Calculated properties

We ran DFT-PBE on GeSi3O8 in P3 (under biaxial strain of -1.5% in the (0001) plane) and found that its average volume per atom is 16.2 Å³/atom. When NbTaV2O8 in Immm (ε_[001] = +0.8%, uniaxial) is calculated with DFT-PBE, the average volume per atom is 11.3 Å³/atom.